Calculated properties

formula; space group; case; theory; remark; result
zirconium(IV) silicate; I4_1/amd, no. 141; F_O defect, μ_tot(q = +1) = 0 μB, μ_tot(q = 0) = 1 μB; DD-r2SCAN; "one charge is never the lowest (negative U); the carrier changes its orbital on the way; from an extrapolated curve; such barriers missed their lab check, and real ones can be far lower"; classical barrier to electron trapping by the defect in charge state +1, from configuration-coordinate curves 0.02 eV
amorphous In-Ga-Zn-O (In:Ga:Zn = 2:1:3); -; "Zn atom (bonded to 5 O; 3.49 Å from the defect) at interstitial H (charge +1; as a hydroxyl; nearest metals In at 2.5 Å, Zn at 2.6 Å, In at 2.6 Å, Zn at 2.7 Å and Zn at 2.8 Å)"; LAK on r2SCAN geometries; "such values missed their lab check; a learned potential made the glass"; ⁶⁷Zn quadrupolar coupling constant C_Q 13.6 MHz
amorphous In-Ga-Zn oxide (In:Ga:Zn = 1:3:6); -; "O atom (bonded to 1 Ga and 2 Zn; to 1 In, 1 Ga and 1 Zn without the defect; 2.77 Å from the defect) at an O vacancy holding one H (charge -1; as H on metal; the missing O was bonded to 1 Ga and 2 Zn; nearest metals Ga at 1.8 Å, Zn at 1.9 Å, Zn at 2.5 Å, Ga at 2.9 Å and Zn at 3.4 Å)"; HSE06 on r2SCAN geometries; "such values missed their lab check; a learned potential made the glass; it may ionize in a larger cell; metals trap two of the electrons, and in HSE06 such forms are almost never as stable as charge +1"; NQCC C_Q for ¹⁷O 5.54 MHz
W(110) (clean surface); -; ordered monolayer of C6H6O (R-OH → RO* + ½ H2, R = phenyl), areal density 4.04 nm⁻², 2-molecule supercell; r2SCAN+rVV10 on rev-vdW-DF2 geometries; not checked against measurements; work function of the bare surface 5.01 eV
SrF2 (bulk); Fm-3m; etch reaction SrF2(s) + 2 Hacnac(g) → Sr(acnac)2(g) + 2 HF(g) (acnac = 4-iminopent-2-en-2-olate); RPBE//r2SCAN+rVV10; only r2SCAN+rVV10 has a lab check's verdict; overall reaction energy, normalised to the number of atoms removed 3.48 eV
amorphous In-Ga-Zn-O (In:Ga:Zn = 5:1:3); -; O atom (bonded to 4 In at 2.11 to 2.28 Å), non-defective cell, melt-quench realization 5; r2SCAN; "such values missed their lab check; a learned potential made the glass"; "NQCC C_Q for ¹⁷O 1.96 MHz; asymmetry parameter of the nuclear quadrupole interaction 0.29"
missing O atom with F added, near the boundary of amorphous La2O3 on amorphous SiO2; -; depth in a-La2O3 = 6.1 Å, relative to interface 1; HSE06; "one site in one model; a nearby site is lower; a lower state of another sort isn't counted; a lower structure may be missing; includes a wider rearrangement of the stack; not checked against measurements"; binding energy of F relative to interstitial F at 5.2 Å into the amorphous La2O3, positive for bound, EF at the a-La2O3 midgap 1.08 eV
MoOF4* dissociation to MoOF3* + F* on F/Mo(110) with an initial coverage of 10.7 F atoms/nm²; -; surface cell area 1.12 nm²; rev-vdW-DF2; "this method missed its lab check on clean surfaces' barriers; the layer rearranges into a higher form than its reference, and a lower one may exist; an adsorbed state may be short-lived; the layer has a lower arrangement that the search missed"; activation energy from the adsorbed reactant 0.17 eV